DFT results

[HSE06] Ba2ZnO3 (space group Pnma): ΔEf = -2.24 eV per atom
[r2SCAN] RbCdYBr6 (space group P312): ΔEf = -1.90 eV per atom